Simulation summary

## rearranged form of amorphous SiO2 with F, one impact of a neutral 5 eV F atom, incident along the normal, aimed at a point 0.1 Å from the highest Si atom, on a line that passes 0.89 Å from F 0.8 Å above the top and 0.10 Å from Si 0.4 Å below the top, slab at 0 K
r²SCAN+rVV10 on r²SCAN geometries results
remark: not checked against measurements; one trajectory, not a mean; a learned potential made the glass
lasting energy change (of the relaxed slab holding the F and whatever left it, at rest, over the untouched slab and the free projectile): -1.23 eV

## Cl-passivated 2×1 Si(100) surface with each dimer atom capped by a single Cl, one impact of a neutral 15 eV Ar atom, incident along the normal, aimed at a point 0.1 Å from the middle of the widest gap between the top atoms, on a line that passes 1.90 Å from Si 1.2 Å below the top and 0.15 Å from Si 2.5 Å below the top, slab at 0 K
PBEsol on r²SCAN geometries results
remark: not checked against measurements; one trajectory, not a mean
total-energy difference, final state (relaxed slab, departed species at rest) minus initial state (undisturbed slab, free projectile): 4.44 eV

## bare Si0.5Ge0.5(100), with buckled dimers (p(2×2)), one impact of a neutral 25 eV Ar atom, incident along the normal, aimed at a point 0.1 Å from the middle of the widest gap between the top atoms, on a line that passes 0.51 Å from Ge 2.9 Å below the top and 1.52 Å from Ge 4.3 Å below the top, slab at 0 K
PBEsol on r²SCAN geometries results
remark: not checked against measurements; one trajectory, not a mean; too near zero to tell its sign
total-energy difference, final state (relaxed slab, departed species at rest) minus initial state (undisturbed slab, free projectile): -0.02 eV

## fluorinated monoclinic HfO2(-111) surface with 18.3 F atoms per nm², one impact of a neutral 35 eV Ar atom, incident along the normal, aimed at a point 0.1 Å from the highest Hf atom, on a line that passes 0.54 Å from F 1.8 Å above the top and 0.10 Å from Hf at the top, slab at 0 K
RPBE on r²SCAN geometries results
remark: not checked against measurements; one trajectory, not a mean
total-energy difference, final state (relaxed slab, departed species at rest) minus initial state (undisturbed slab, free projectile): 1.62 eV